Computed values

At the HSE06 level, RuRh₂ (#164) shows a density of states within about 0.4 eV of the Fermi level of 0.849 states/eV per atom.